Calculated properties

We ran SevenNet-l3i5 (machine-learned potential) on the (100) surface plane of orthorhombic Cu₂SiTe₃ (Imm2) (t_film = 4.2 Å) and found that its specific surface energy is 0.25 J m⁻².